Simulation summary

formula & case & functional & remark & result \\
\hline
hydrogen transfer from adsorbed SiHCl to the Si-terminated (10-11) surface of hexagonal MoSi₂ to form adsorbed SiCl & - & optB88-vdW//rev-vdW-DF2 & the same calculation in rev-vdW-DF2 missed its lab check; an earlier saddle may be higher; no saddle was found on the path & barrier along the proposed path, relative to the adsorbed reactant 0.20 eV \\
the reaction NiI* → Ni* + I* on Ni-terminated δ-Ni2Si(100) (axes b < a < c) & - & RPBE//rev-vdW-DF2 & no saddle was found on the path & barrier along the proposed path, relative to the adsorbed reactant 0.67 eV \\
dissociation of adsorbed Mo(cyclo[CCHCHCHCHCH]) into Mo* and cyclo[CCHCHCHCHCH]* on Mo(111) & - & RPBE//rev-vdW-DF2 & no saddle was found on the path & barrier along the proposed path, relative to the adsorbed reactant 1.26 eV \\
splitting of molecularly adsorbed P2 into 2 P adatoms on Al/Ir-terminated IrAl(110) & - & RPBE//rev-vdW-DF2 & an adsorbate's atoms are at most weakly bonded to each other; no saddle, and the path may rise further & barrier along the proposed path, relative to the adsorbed reactant 0.05 eV \\
the reaction Al(dmap)I2* → Al(dmap)I* + I* on Al/Ni-terminated NiAl(110) & dmap: 1-dimethylamino-2-propoxide & rev-vdW-DF2 & this method missed its lab check; a bond is so stretched that an adsorbate may be little more than its pieces; the barrier may be far too high, as the path may not begin at the reactant's lowest pose; the path may not begin at the reactant's pose; no saddle was found on the path & barrier along the proposed path, relative to the adsorbed reactant 0.71 eV \\
the reaction AlH2F* → AlHF* + H* on W(110) & - & RPBE//rev-vdW-DF2 & no saddle, as the path falls straight to the products & barrier along the proposed path, relative to the adsorbed reactant 0.02 eV; E_a,app along the proposed path (gas-phase reactant as reference) -2.85 eV \\
reaction Al(CH3O)* → Al* + CH3O* on Al-terminated Al3Ta(110) & - & RPBE//rev-vdW-DF2 & no saddle, as the path falls straight to the products & barrier along the proposed path, relative to the adsorbed reactant 0.32 eV \\
splitting of surface-bound C₂H₂ into 2 surface-bound CH fragments on rhodium(111) with a pre-existing carbon coverage of 4.0 atoms per nm² & in-plane cell area 1.01 nm² & optB88-vdW//rev-vdW-DF2 & the same calculation in rev-vdW-DF2 missed its lab check on clean surfaces' barriers; the barrier may be far too high, as the top wasn't joined to the reactant; no saddle, as the path falls straight to the products & barrier along the proposed path, relative to the adsorbed reactant 0.76 eV; proposed-path E_max relative to infinitely separated product adsorbates 0.92 eV \\
reaction Rh(CH2CHCH2)* → Rh* + CH2CHCH2* on Si-terminated MnP-type RhSi(011) (axes b < a < c) & - & optB88-vdW//rev-vdW-DF2 & the same calculation in rev-vdW-DF2 missed its lab check; no saddle was found on the path & barrier along the proposed path, relative to the adsorbed reactant 0.99 eV \\
reaction NbH(Cp)* → NbH* + (Cp)* on Si-terminated NbSi2(10-12) & - & optB88-vdW//rev-vdW-DF2 & the same calculation in rev-vdW-DF2 missed its lab check; no saddle, and the path may rise further & barrier along the proposed path, relative to the adsorbed reactant 2.57 eV \\
O₃* → O₂* + O* on Ir(211) & - & optB88-vdW//rev-vdW-DF2 & the same calculation in rev-vdW-DF2 missed its lab check; a stray imaginary mode, so a lower structure may lie near; it probably has a faster way to split; no saddle, as the path falls straight to the products & barrier along the proposed path, relative to the adsorbed reactant 0.00 eV \\
reaction TiHCpCl2* → TiCpCl2* + H* on Al-terminated γ-TiAl(110) & - & r2SCAN+rVV10//rev-vdW-DF2 & the same calculation in rev-vdW-DF2 missed its lab check; the energy of spin polarization is rev-vdW-DF2's; no saddle was found on the path; the slab's lower magnetic state isn't used & barrier along the proposed path, relative to the adsorbed reactant 0.01 eV \\
reaction Ru(cyclo[C(C(CH3)2)CHCHC(CH3)CHCH])(chd)* → Ru(chd)* + cyclo[C(C(CH3)2)CHCHC(CH3)CHCH]* on Ru(0001) & chd: 1,3-cyclohexadiene & r2SCAN+rVV10//rev-vdW-DF2 & the same calculation in rev-vdW-DF2 missed its lab check; a bond is so stretched that an adsorbate may be little more than its pieces; the path may not begin at the reactant's pose; no saddle was found on the path & barrier along the proposed path, relative to the adsorbed reactant 0.00 eV \\
transformation of surface-bound Ti(NH)F into surface-bound Ti(HF)N on the nitrogen/titanium-terminated (100) face of TiN & - & optB88-vdW//rev-vdW-DF2 & the same calculation in rev-vdW-DF2 missed its lab check; probably too high; no saddle, and the path may rise further; a reactant or product has no intact minimum & barrier along the proposed path, relative to the adsorbed reactant 2.84 eV \\
Al(C₂H₅)(CH₃)(ads) → Al(C₂H₅)(ads) + CH₃(ads) on Al₃Ti(110) with Al termination & - & RPBE//rev-vdW-DF2 & no saddle, as the path falls straight to the products & barrier along the proposed path, relative to the adsorbed reactant 0.04 eV \\
reaction MoHCp2* → MoH(Cp)* + (Cp)* on Mo/N-terminated β-Mo2N(001) & - & r2SCAN+rVV10//rev-vdW-DF2 & the same calculation in rev-vdW-DF2 missed its lab check; no saddle, as the path falls straight to the products; the top lies below the separated reactants or products & barrier along the proposed path, relative to the adsorbed reactant -0.03 eV \\